* RbAu2PSe4 in I222: PET-MAD-S 1.6 (machine-learned potential) min. optical phonon freq. at Γ (imag. as negative) 12.75 cm^-1
* Rh₃ReAs₄ in Pm: MACE-MPA-0 (machine-learned potential) min. optical phonon freq. at Γ (imag. as negative) 58.01 cm^-1
* Hg₂Cd₄S₃Se₃ in P3m1: Stillinger-Weber (force field) min. optical phonon freq. at Γ (imag. as negative) 31.29 cm^-1
* KNCO in R3m: GGA-PBEsol min. optical phonon freq. at Γ (imag. as negative) 112.8 cm^-1, one-third of the trace of the high-frequency dielectric tensor 2.074, directionally averaged long-wavelength refractive index 1.440, ne − no 0.229
* Ti₃MoAl₂ in P4/mmm: PET-OMat-S (machine-learned potential) min. optical phonon freq. at Γ (imag. as negative) 127.6 cm^-1
* Cd2Ti2SnO8 in C2/m: SevenNet-0 (machine-learned potential) min. optical phonon freq. at Γ (imag. as negative) 70.00 cm^-1
* Na₄BaAs₂ in R3̄m: SevenNet-l3i5 (machine-learned potential) min. optical phonon freq. at Γ (imag. as negative) 53.08 cm^-1
* ordered W₀.₅Mo₀.₅S₁.₅Se₀.₅, isolated sheet, uniaxial ΔL/L0 = +1% along the in-plane direction orthogonal to a shortest lattice vector: r²SCAN min. optical phonon freq. at Γ (imag. as negative) 125.8 cm^-1
* La₃CuN₃ in P4/mmm: GGA-PBEsol min. optical phonon freq. at Γ (imag. as negative) 88.63 cm^-1
* C₃H₉In in P4₂/n, 3 GPa: r²SCAN+D3(BJ) min. optical phonon freq. at Γ (imag. as negative) -137.3 cm^-1
* Zr₅Sn₂C₃ in R3̄m: PET-OMAD-S (machine-learned potential) min. optical phonon freq. at Γ (imag. as negative) 57.40 cm^-1
* HfZr₂C₂ in Immm: GGA-PBEsol min. optical phonon freq. at Γ (imag. as negative) 140.4 cm^-1